CoRh<sub>3</sub>Sb<sub>8</sub> (space group P1) was studied in DFT (PBEsol), where its formation energy referenced to the P21/c phases of RhSb<sub>2</sub> and CoSb<sub>2</sub> equals 6.851 meV per atom. zinc silicate (space group I-42d) was studied in PBE0-1/3, where its calculated maximum gap around the Fermi energy equals 6.382 eV and its calculated E<sub>gap</sub> (HOMO-LUMO) equals 6.382 eV. Experiment gives Zn2SiO4 (willemite, R-3) a band gap of 5.4 eV. Rh6Ni5 (space group P-1) was studied in HSE06 hybrid DFT, where its calculated band gap equals 0.00 eV. A neutral vacant Sr site in ordered SrPd<sub>2</sub>Ge<sub>1.5</sub>Si<sub>0.5</sub> (space group P-4m2) (30-atom supercell) was studied in SOGGA, where its mean density of states in a window of roughly ±0.4 eV centred on E<sub>F</sub> equals 0.533 states/eV per atom.